Computed values

Ti3GeO8 (space group P-4m2, no. 115) / rigid-ion Morse (force field) / V/N: 11.1 Å3/atom
AlB2N3 (space group P3m1), at 4.5 GPa / r2SCAN / V/N: 7.3 Å3/atom
PbVMg (space group P4/nmm, no. 129), under an applied pressure of 4 GPa / HSE06 / V/N: 19.0 Å3/atom
SnY2Se (space group R-3m, no. 166) / PBEsol / V/N: 26.0 Å3/atom